At the ωB97M-V/SMD//B3LYP-D4 with no outer waters level, the aqueous [NbO(C<sub>2</sub>H<sub>4</sub>NO<sub>2</sub>)(OH)<sub>3</sub>]⁻ ion (distorted octahedral, singlet, ligand bound by 1 amine N and 1 carboxyl O; ligand, in any protonation state: glycinate) shows a Wiberg bond order from Nb to the ligand's carboxyl O of 0.29, a Wiberg bond order from Nb to the ligand's amine N of 0.32, a Wiberg bond order from Nb to oxo of 1.77, a lowest Wiberg bond order from Nb to hydroxide of 0.69 and a highest Wiberg bond order from Nb to hydroxide of 0.79.